We ran r2SCAN+rVV10 on Zr3Ti2Ga3 (space group P63/mcm) and found that its calculated band-gap energy is 0.00 eV.